Simulation summary

Crystal, Space group, Functional, Result
CsGaGe2Te6, "P1, triclinic", HSEsol, theoretical band gap 1.64 eV
Bi4CdTe7, "P-3m1, trigonal", HSE06, theoretical minimum direct band gap 0.89 eV